{"formula": "short-circuited W(110)/Hf0.5Zr0.5O2(001)/W(110) capacitor with a polar Pca2_1 film", "case": "8 cation planes thick, ordered alloy, bcc W strained to fit the film, abrupt single-domain model, polarization counted from cubic fluorite, with 1/2 O removed and 1/2 F added for each outermost cation at its top interface, at the bottom electrode", "xc": "PBEsol on r2SCAN+rVV10 geometries", "remark": "the same calculation in r2SCAN+rVV10 missed its lab check; includes any change in the interface's bonding", "change in the interfacial barrier EC − EF on ferroelectric switching (P away from minus toward the electrode) [eV]": -0.42}